Calculated properties

[HSE] VNb5(110) surface [C2/m, no. 12], film 12.2 angstroms in thickness: calculated energy gap = 0.00 eV
[DD-r2SCANH] SnGe2Si5 [Pmm2, no. 25]: calculated widest DOS gap near the Fermi level E_F = 0.802 eV, calculated highest occupied to lowest unoccupied eigenvalue gap = 0.802 eV